{"compound": "Au4In3Sn5", "space_group": "P-43m", "method": "r2SCAN meta-GGA", "net magnetic moment μ [μB per atom]": 0.00}
{"compound": "trigonal KLaMg7As6", "space_group": "P312", "method": "r2SCAN meta-GGA", "density ρ [g/cc]": 3.70, "E_coh [eV atom⁻¹]": 3.18}
{"compound": "vacancy-ordered double perovskite Cs2MoCl6", "method": "DFT (PBE)", "calculated energy band gap [eV]": 0.00}
{"compound": "tetragonal LuOBr", "space_group": "P4/nmm", "method": "G0W0@r²SCAN", "smallest direct quasiparticle gap from G0W0 on top of r2SCAN [eV]": 6.55, "lowest direct bandgap relative to the fundamental bandgap (one-shot GW from r2SCAN) [eV]": 0.13}
{"compound": "tetragonal LiGdCl4", "space_group": "I4_1/a", "method": "r2SCAN meta-GGA", "G [GPa]": 13, "elastic modulus (E) [GPa]": 35}
{"compound": "monoclinic Tl2PtI5", "space_group": "P2/m", "method": "r²SCAN+rVV10", "mean atomic volume [Å³/atom]": 38.2}
{"compound": "monoclinic Ra2AcSbO6", "space_group": "C2/m", "method": "HSE06 hybrid DFT", "calculated E_g (direct) [eV]": 5.23, "density ρ [g/cc]": 8.68, "energy relative to competing phases [meV/atom]": -55}
{"compound": "tetragonal Rb2HgPdCl6", "space_group": "I4/mmm", "method": "HSE06 hybrid DFT", "calculated E_g (direct) [eV]": 2.16}
{"compound": "monoclinic BaH(NH2)", "space_group": "P2_1/m", "method": "G0W0@r²SCAN, before the exciton", "calculated G₀W₀ quasiparticle gap (excitonic effects neglected) [eV]": 4.86}
{"compound": "orthorhombic Mn2CrBrCl5", "space_group": "Pmn2_1", "system": "transition: Néel", "method": "r²SCAN+U+rVV10 fit to orders, mean field", "MFA antiferromagnetic transition temperature T_N by energy-mapping analysis [K]": 108}
{"compound": "Ag2SiSe3", "space_group": "Cc", "method": "HSEsol", "calculated E_g (direct) [eV]": 2.17, "density ρ [g/cc]": 5.77, "energy relative to competing phases [meV/atom]": 5}
{"compound": "orthorhombic Rb2CrO3", "space_group": "Cmcm", "method": "r²SCAN+U", "energy gain of the FM state over the most stable alternative spin configuration [meV per magnetic atom]": -86.4}
{"compound": "triclinic K2Zn3Nb2S9", "space_group": "P1", "method": "r2SCAN meta-GGA", "mean atomic volume [Å³/atom]": 27.0}
{"compound": "tetragonal Mn3RhB", "space_group": "P4mm", "method": "DFT (PBE)", "net magnetic moment μ [μB per atom]": 0.00}
{"compound": "LiBaMg", "space_group": "P4122", "method": "r2SCAN meta-GGA", "E_f [eV atom⁻¹]": -0.03}
{"compound": "monoclinic MnFe5N2", "space_group": "C2", "method": "r2SCAN meta-GGA", "mean atomic volume [Å³/atom]": 10.8}